First-principles data

- RuAl<sub>3</sub> [Cmcm], lattice parameters set to NiAl<sub>3</sub> values: HSE06 density of states within about 0.2 eV of the Fermi level 0.317 states/eV per atom
- PtPdSi4 [P4/mmm], at 15 GPa: HISS density of states within about 0.2 eV of the Fermi level 0.141 states/eV per atom
- NbSn2S2Se4 [P3m1]: HSE06 density of states within about 0.2 eV of the Fermi level 0.264 states/eV per atom
- Au<sub>2</sub>As [Fm-3m]: HSE06 density of states within about 0.2 eV of the Fermi level 0.307 states/eV per atom, mean Fermi velocity 8.876 10⁵ m/s
- ZrAgGa [P-6m2], lattice parameters set to ZrAgAl values: LDA density of states within about 0.2 eV of the Fermi level 0.681 states/eV per atom, mean Fermi velocity 3.812 10⁵ m/s
- HfSnSe<sub>2</sub>Te<sub>2</sub> [C2/m]: HSE06+D3(BJ) density of states within about 0.2 eV of the Fermi level 0.288 states/eV per atom, shear modulus (Hill average) 17.14 GPa, Young's modulus (Hill average) 44.61 GPa, Poisson's ratio (Hill average) 0.301, longitudinal speed of sound in a polycrystal 2.875 km/s, transverse speed of sound in a polycrystal 1.534 km/s
- MnPd2Pb [Fm-3m], +2.4% biaxial strain in the (001) plane: LDA density of states within about 0.2 eV of the Fermi level 0.601 states/eV per atom, mean Fermi velocity 5.146 10⁵ m/s, spin polarisation near the Fermi level -9.88 %, largest spin moment on one atom 3.938 μB
- PtAu [P6<sub>3</sub>/mmc]: r2SCAN density of states within about 0.2 eV of the Fermi level 0.510 states/eV per atom, mean Fermi velocity 7.300 10⁵ m/s, Drude plasma energy (mean over directions) 6.917 eV, Drude plasma energy (in the basal plane) 7.347 eV, Drude plasma energy (along c) 5.965 eV, resistivity times mean free path, ρλ (mean over directions) 8.499 10⁻¹⁶ Ω m²
- PtAu<sub>3</sub> [C2/m], (001) in-plane biaxial strain of +2.4%, no out-of-plane cell relaxation: SG4 (remark: doubtful: the average over energy may be far from the value at the Fermi level itself, and can even change the other way) density of states within about 0.2 eV of the Fermi level 0.418 states/eV per atom
- A15 V<sub>3</sub>Ir: LDA density of states within about 0.2 eV of the Fermi level 0.691 states/eV per atom
- AgCu3 [Pmmm], on the lattice of NiCu3: r2SCAN density of states within about 0.2 eV of the Fermi level 0.264 states/eV per atom, mean Fermi velocity 10.70 10⁵ m/s
- Au<sub>2</sub>CuAl [P4/mmm], lattice parameters set to Pt<sub>2</sub>CuAl values: AM05 density of states within about 0.2 eV of the Fermi level 0.279 states/eV per atom, mean Fermi velocity 10.91 10⁵ m/s